First-principles data

* α-Al2O3 in R-3c, C on O's site next to Si on Al's site, charge +1, C1 symmetry: r2SCAN interatomic distance d_Si–O from the defect Si, averaged over 3 adjacent O atoms 1.787 Å, length of the defect's C-Si bond 1.825 Å, net integrated spin magnetization 2 Bohr magnetons